Calculated properties

## Co3S4 (Fd-3m)
r²SCAN results
ΔHf: -0.50 eV atom⁻¹
experimental value: formation enthalpy = -359 kJ/mol (cubic, 298 K)